First-principles data

Q: What does rev-vdW-DF2 give for RuF3 adsorbed on an aluminum-terminated RuAl(100) slab precovered with 11.2 fluorine atoms per nm² (1.07 nm² cell) (remark: the surface itself rearranges; the layer rearranges into a higher form than its reference, and a lower one may exist)?
A: The shortest Ru–Al bond length between adsorbate and surface is 2.50 Å, the shortest bond between an Ru atom of the adsorbate and an Ru atom of the surface is 2.91 Å, the shortest F–Al bond length between adsorbate and surface is 1.75 Å and the longest Ru-F bond length in the adsorbate is 2.12 Å.